First-principles data

an isolated pair of neutral Ru and Te atoms, lowest electronic state found, relative to the separate atoms by scalar-relativistic LDA (remark: not checked against measurements) -> interatomic potential at 0.35 Å 8725.6 eV, interatomic potential at 0.4 Å 6007.9 eV, interatomic potential at 0.45 Å 4332.6 eV, interatomic potential at 0.5 Å 3222.7 eV, interatomic potential at 0.6 Å 1838.2 eV, interatomic potential at 0.7 Å 1054.1 eV